At the optB86b-vdW level, a zinc atom occupying a cobalt lattice site (ZnCo) in tetragonal Co4 Pd1 Se8 in I-4m2, #119 (1 in 8) (remark: doubtful: it includes the strain energy of another functional's geometry) shows a substitution energy of 0.7 eV. At the rev-vdW-DF2 level, cubic lithium superoxide in Pa-3, #205 shows a N(E) within ~0.4 eV of E_F of 1.214 states/eV per atom. At the optB88-vdW level, a 2D sheet of monoclinic Hf1 Se2 Ta1 Te2 in P2/m, #10 (3 layers) shows a N(E) within ~0.2 eV of E_F of 0.458 states/eV per atom. In experiments on FeGe2 (I4/mcm), the ordered moment is 1 μB (for Fe, 4.2 K, approximate). At the GGA-PBEsol level, tetragonal iron digermanide in I4/mcm, #140 shows a N(E) within ~0.2 eV of E_F of 0.494 states/eV per atom, a spin polarization P close to the Fermi level of -25.83 % and a maximum site-projected spin moment of 1.181 μ_B. At the HSE level, a neutral Zn-on-Sn antisite (site 2 of 2) in Cd3ZnSn2O8 in Pm (28-atom cell, from the pure elements) (remark: doubtful: it includes the strain energy of another functional's geometry) shows a ΔE_f of 5.5 eV. According to HSE, monoclinic As8 Cd1 Si4 Zn3 in C2, #5 has an energy relative to the composition-weighted average of ZnSiAs2 and CdSiAs2 in their I-42d forms of 8.385 meV/atom. According to HSE, a (010)-oriented orthorhombic Al5 Cu1 Rh6 surface in Cmmm, #65 (12.6 Å film) has a vacuum work function of 4.8 eV. According to r²SCAN, a cobalt atom occupying a nickel lattice site (CoNi) in orthorhombic Ni1 Si2 Zr1 in Cmcm, #63 (1 in 8) has a unit-cell edge length a of 3.702 angstrom, a b lattice parameter of 16.45 angstrom, a unit-cell edge length c of 3.815 angstrom, a mean dopant-site bond length (CN = 5) of 2.227 angstrom and a volume change per atom of -0.066 %. According to r²SCAN, Ga substituting for B in SrB2PtO6 in R-3 (1 in 8) has a substitution energy of 2.5 eV. At the LDA level, the neutral silver self-interstitial (Ag_{i}) in gamma-Ag9In4 (52-atom cell) (remark: doubtful) shows a N(E) within ~0.4 eV of E_F of 0.259 states/eV per atom. According to BLYP, monoclinic Co2 La1 Lu3 Sn5 in Cm, #8 (remark: doubtful: it includes the strain energy of another functional's geometry) has an energy relative to the composition-weighted average of Lu4Co2Sn5 and La4Co2Sn5 in their C2/m forms of -3.991 meV/atom. At the vdW-DF2 level, the neutral phosphorus vacancy (VP) (site 2 of 3) in tetragonal Ag1 Cu3 P4 Sr2 in P-4m2, #115 (30-atom cell, from the pure elements) (remark: doubtful: it includes the strain energy of another functional's geometry) shows a ΔE_f of -0.8 eV. According to PET-OMat-S (machine-learned potential), BeHg2S3 in Cmc21 has a V/N of 22 Å^3/atom. According to GGA-PBEsol, monoclinic Bi2 Ni1 O8 Pt1 in P2/m, #10 has a N(E) within ~0.4 eV of E_F of 0.372 states/eV per atom, a spin polarization P close to the Fermi level of -9.85 % and a maximum site-projected spin moment of 0.791 μ_B. At the HSE level, the (11-20) surface of K2PbSnAs2 in P3m1 (4.2 Å film) shows a specific surface energy of 0.3 J/m². At the GGA-PBEsol level, the (010) surface of CaMgCu in P21/c (8.5 Å film) shows a vacuum work function of 3.2 eV. According to r²SCAN, a titanium atom occupying a scandium lattice site (TiSc) in tetragonal Ag1 Ba2 O4 Sc1 in P4/mmm, #123 (1 in 4) has a calculated widest band gap in the vicinity of the Fermi level of 2.527 eV and a calculated HOMO-LUMO gap of 0.000 eV. At the HISS level, a (110)-oriented tetragonal Ba5 Mg1 surface in P4/mmm, #123 (9.2 Å film) (remark: doubtful: it includes the strain energy of another functional's geometry) shows a specific surface energy of 0.3 J/m². At the GLLB-SC level, a 2D sheet of monoclinic S4 Te1 Zr1 in C2/m, #12 (1 layer) (remark: doubtful) shows a conduction-band effective mass of 0.32 m0. At the HSE12s level, a germanium atom occupying an aluminum lattice site (GeAl) in cubic Al1 Co4 Nb1 in F-43m, #216 (1 in 4) shows a N(E) within ~0.4 eV of E_F of 0.173 states/eV per atom, a spin polarization P close to the Fermi level of -3.05 %, a net μ_spin per cell of 23.46 μ_B and a maximum site-projected spin moment of 2.237 μ_B. At the PBEsol+DMFT level, the (10-10) surface of Mn5Si in P-62m (7.3 Å film) shows a largest paramagnetic-state d-shell local moment at long times of 3.037 μ_B and a max. d-shell μ_inst of 3.319 μ_B. According to HSE, an indium atom occupying a zinc lattice site (InZn) in spinel Sc2ZnO4 (1 in 4) has a substitution energy of 1.9 eV. At the r2SCAN+SOC level, a (100)-oriented orthorhombic As1 Ba1 In1 surface in Pnma, #62 (7.8 Å film) shows a specific surface energy of 0.7 J/m². At the r²SCAN level, a copper atom occupying a platinum lattice site (CuPt) in hexagonal Pd3 Pt1 in P-6m2, #187 (1 in 9) shows a unit-cell edge length a of 2.752 angstrom, a unit-cell edge length c of 9.095 angstrom, a mean dopant-site bond length (CN = 12) of 2.733 angstrom and a volume change per atom of -0.601 %.